First-principles data

Within DFT (LDA), VW$_3$S$_3$Se$_5$ (P3m1) is found to have a computed energy gap of 0.00 eV.
Within v2-sregTM, InS (P-3m1) is found to have a computed energy gap of 1.07 eV. In experiments on InS (orthorhombic, Pnnm), the band gap is 1.9 eV.
Within PBEsol0, SnHf$_4$S$_9$Se (P3m1) is found to have a computed energy gap of 1.87 eV.
Within DFT (r2SCAN), PtB (I4/mmm) (+3.6% shear deformation between [110] and [001]) is found to have a computed energy gap of 0.00 eV.
Within M06-SX, HNiOCl (Cm) (parallel spin alignment) is found to have a computed energy gap of 5.14 eV.
Al$_2$AgPd$_6$ (Fmmm) was studied in DFT (PBEsol), where its computed energy gap equals 0.00 eV.
Within WC, MgAuY$_2$ (Fm-3m) (-2% biaxial strain parallel to (111)) is found to have a computed energy gap of 0.00 eV.
Within HSEsol, orthorhombic BeSiN2 (Pna21) (-0.75% biaxial strain in the (001) plane) is found to have a computed energy gap of 6.32 eV.
Within DFT (r2SCAN), SnInO$_3$ (P-31m) is found to have a computed energy gap of 1.44 eV.
SbAs$_5$S$_3$Se$_6$ (Cm) was studied in HSEsol, where its computed energy gap equals 0.91 eV.
Within DFT (LDA), Ga$_2$NiBa (Cmcm) (+3.38% shear deformation between [001] and [010]) is found to have a computed energy gap of 0.00 eV.
Zn$_6$CoIr (Pmm2) was studied in HISS, where its computed energy gap equals 0.00 eV.